First-principles data

formula, symmetry, system, theory, γ_surf [J m-2]
AlGeSc, "Cmcm, No. 63", (130) surface, r²SCAN, 0.9